PBEsol gives HfSnO4 (space group Pmmn, orthorhombic) a volume of 11 Å³ per atom. PBEsol predicts that Ru2CuNi (space group P2/m) (at 5 GPa) has a volume of 12 Å³ per atom.